First-principles data

PBEsol run on AgCdGaTe3 (Cm), Cm order with 57% unlike pairs (remark: doubtful: it relaxed to a cell whose proportions differ from the given one's by over 8%) finished: energy per atom referenced to the Cm-ordered phase with 71% unlike pairs = 2.234 meV per atom
r2SCAN run on monoclinic CuGeSiP3 (Cc) finished: energy per atom referenced to the Cm-ordered phase with 71% unlike pairs = -4.741 meV per atom
r2SCAN run on monoclinic MgAgAlSe3 (Cc) finished: energy per atom referenced to the Cm-ordered phase with 71% unlike pairs = -9.140 meV per atom